First-principles data

Q: What does Stillinger-Weber (force field) give for orthorhombic HgCdTe2 in Pmn21?
A: The energy of mixing from CdTe and HgTe in the P42/mnm structure is -0.613 meV/atom.